Calculated properties

Au1 Ga1 Se2 (P4$_2$/m, No. 84) by PBEsol → electron band mass 0.66 m_e
ordered Ru$_2$Si$_{2.25}$Ge$_{0.75}$ (C2, No. 5) by r2SCAN (remark: doubtful: the cells may differ in a second way, such as a distortion that only some of them made, so their differences needn't come from the stated change) → electron band mass 1.85 m_e
Y2VAsO8 (I-4m2) by r2SCAN → electron band mass 2.19 m_e
ordered Li$_3$AcAs$_{1.5}$P$_{0.5}$ (Cm, No. 8) by r2SCAN (remark: doubtful) → electron band mass 0.34 m_e